Calculated properties

DFT-r2SCAN gives cubic GaIrRuV [F-43m] (at p = 3 GPa) a frequency of the lowest Γ-point optical mode (negative values denote imaginary frequencies) of 197.3 cm-1.